{"compound": "CaLu2O4", "space_group": "Pnma, No. 62", "method": "r2SCAN", "G [GPa]": 75, "Young's modulus E [GPa]": 187}
{"compound": "HfI2", "space_group": "P63/mmc", "method": "r2SCAN+D4", "G [GPa]": 19, "Young's modulus E [GPa]": 47}
{"compound": "Mn4Al5Si3", "space_group": "P4mm, No. 99", "method": "r2SCAN+rVV10", "G [GPa]": 130, "Young's modulus E [GPa]": 307}
{"compound": "K2Nb2MoSi6N12", "space_group": "P-62m, No. 189", "method": "r2SCAN", "G [GPa]": 89, "Young's modulus E [GPa]": 224}
{"compound": "HgAl2O4", "space_group": "Fd-3m", "method": "r2SCAN", "G [GPa]": 61, "Young's modulus E [GPa]": 164}
{"compound": "La2Cu2O5", "space_group": "Pbam, No. 55", "method": "r2SCAN+U", "G [GPa]": 51, "Young's modulus E [GPa]": 138}
{"compound": "chalcopyrite copper aluminum diselenide", "space_group": "I-42d, No. 122", "method": "r2SCAN+rVV10", "G [GPa]": 31, "Young's modulus E [GPa]": 82}
{"compound": "PdCu3Zn4", "space_group": "I4/mmm", "method": "r2SCAN", "G [GPa]": 43, "Young's modulus E [GPa]": 117}
{"compound": "CaGaF5", "space_group": "C2/c, No. 15", "system": "no spin", "method": "r2SCAN+U", "G [GPa]": 35.4, "Young's modulus E [GPa]": 93}
{"compound": "Co4Ni4Pt", "space_group": "I4/mmm", "method": "r2SCAN", "G [GPa]": 102, "Young's modulus E [GPa]": 265}
{"compound": "Pa2TlC", "space_group": "R-3m", "method": "r2SCAN", "G [GPa]": 39, "Young's modulus E [GPa]": 102}
{"compound": "half-Heusler VCoSn", "method": "r2SCAN", "G [GPa]": 63, "Young's modulus E [GPa]": 169}
{"compound": "CoZnIn2", "space_group": "P4_2/mnm, No. 136", "method": "r2SCAN", "G [GPa]": 51, "Young's modulus E [GPa]": 130}
{"compound": "TlAg3In2S6", "space_group": "C222, No. 21", "method": "r2SCAN+rVV10", "G [GPa]": 13, "Young's modulus E [GPa]": 36}
{"compound": "Mg4Be16Se17S3", "space_group": "P-4m2, No. 115", "method": "r2SCAN+rVV10", "G [GPa]": 43, "Young's modulus E [GPa]": 109}
{"compound": "K4Sr28Pb11Bi28", "space_group": "P23, No. 195", "method": "r2SCAN+rVV10", "G [GPa]": 10, "Young's modulus E [GPa]": 26}
{"compound": "Cs4CoTiO6", "space_group": "C2/m, No. 12", "method": "r2SCAN+U", "G [GPa]": 14, "Young's modulus E [GPa]": 37}
{"compound": "CuSe2", "space_group": "Pa-3", "method": "r2SCAN", "G [GPa]": 29, "Young's modulus E [GPa]": 77}
{"compound": "KFe2SbO6", "space_group": "R-3", "method": "r2SCAN+U", "G [GPa]": 32, "Young's modulus E [GPa]": 81}
{"compound": "wadeite-type Tl2TiSi3O9", "method": "r2SCAN", "G [GPa]": 49, "Young's modulus E [GPa]": 123}
{"compound": "NbV3O6", "space_group": "R3, No. 146", "method": "r2SCAN+U", "G [GPa]": 88, "Young's modulus E [GPa]": 229}
{"compound": "Mn3H2F8", "space_group": "C2/m, No. 12", "method": "r2SCAN+U", "G [GPa]": 17, "Young's modulus E [GPa]": 46}
{"compound": "NaBa3O2", "space_group": "Pmmn, No. 59", "method": "r2SCAN", "G [GPa]": 3, "Young's modulus E [GPa]": 8}
{"compound": "Na2MgMnF6", "space_group": "R3, No. 146", "method": "r2SCAN+U", "G [GPa]": 33, "Young's modulus E [GPa]": 87}